Simulation summary

## wurtzite GaN (P63mc), Ru on Ga's site, charge 0, spin 1/2, about Cs symmetry, nucleus: Ga with 4 N at 1.94 to 1.95 Å, 3.24 Å from the atom with the most spin, mean of 2 alike
PBEsol on HSE06 geometries results
⁶⁹Ga quadrupole coupling constant: -2.67 MHz
net spin within the atom's Voronoi cell: 0.012 electrons